DFT results

We ran DFT-r2SCAN on Zr on the Y site paired with F on the O site in C-type yttrium sesquioxide (charge -2, on the Y site with 6 O at 2.25 to 2.33 Å, atom: O with 1 Zr at 2.11 Å and 3 Y at 2.22 to 2.33 Å, 2.1 Å from the defect) (remark: the ground state's spin is unsure) and found that its Bader charge of O (ground state) is -1.44 e and its change in the Bader charge of O (from the perfect crystal) is 0.03 e.
When a H interstitial in gallium(III) antimonide (charge +1, no free-carrier scattering) is calculated with PBEsol (partly with r²SCAN force constants) + T-matrix and Boltzmann transport (remark: the same calculation in r2SCAN missed its lab check on dopants that give free carriers; the defect's scattering is probably a little low; the host's gap nearly or wholly closes in this functional; rough, as an atom is too loosely held to be harmonic), the threshold defect concentration (lowering the lattice thermal conductivity at 300 K by 10%) is 8e+18 cm⁻³ and the threshold defect concentration (lowering the lattice thermal conductivity at 300 K by 50%) is 1.8e+20 cm⁻³.